Ag3PO4 in P-43n | r²SCAN, of the electrons alone, at long wavelengths | birefringence Δn 0.000 | n 2.026 [experiment: refractive index = 1.975 (cubic H2_1, at 589 nm)]
orthorhombic CsRb2Hf3Ge3TaO16 in Cmc21, orthorhombic | r²SCANh, of the electrons alone, at long wavelengths | birefringence Δn 0.012 | n 1.575
triclinic ordered Zr0.875Ti0.125NbO3N in P1, triclinic | HSE06, of the electrons alone, at long wavelengths | birefringence Δn 0.226 | n 2.524
tetragonal ordered Hf0.125Zr0.875O2 in I-4m2, tetragonal | r²SCAN, of the electrons alone, at long wavelengths | birefringence Δn 0.128 | n 2.242
In2Ge2O7 in Fd-3m | HSE06, of the electrons alone, at long wavelengths | birefringence Δn 0.000 | n 2.015
WO3 in P21/c | r²SCAN, of the electrons alone, at long wavelengths | birefringence Δn 0.314 | n 2.289 [experiment: WO3 (phase not stated): refractive index = 2.27 (film, at 550 nm, sputtered at -150 V substrate bias, weakly crystalline)]
monoclinic MnSiP5 in C2/m, monoclinic | r²SCAN, of the electrons alone, at long wavelengths | birefringence Δn 0.063 | n 4.079
orthorhombic ordered LaScTe0.5Se2.5 in Amm2, orthorhombic | r²SCAN, of the electrons alone, at long wavelengths | birefringence Δn 0.098 | n 3.041
monoclinic Ca2Zr3O8 in C2/m, monoclinic | r²SCAN0, of the electrons alone, at long wavelengths | birefringence Δn 0.178 | n 1.839
monoclinic sodium disilicate in P21/c, monoclinic | r²SCAN, of the electrons alone, at long wavelengths | birefringence Δn 0.009 | n 1.502 [experiment: refractive index = 1.5 (monoclinic, at 589 nm, least principal value)]
tetragonal CsRbLuGaO4 in I-4, tetragonal | r²SCANh, of the electrons alone, at long wavelengths | birefringence Δn 0.024 | n 1.723
α-aluminium fluoride in R-3c, rhombohedral | r²SCAN, of the electrons alone, at long wavelengths | birefringence Δn 0.001 | n 1.389 [experiment: refractive index = 1.376]